With r²SCAN+rVV10, we obtain for RhBiS [P2_13, no. 198] a net magnetization of 0.00 μB per atom.